Simulation summary

Ge3 Ni4 Si1 (Pm) by PET-MAD-S 1.6 (machine-learned potential) -> mean atomic volume 13 Å3/atom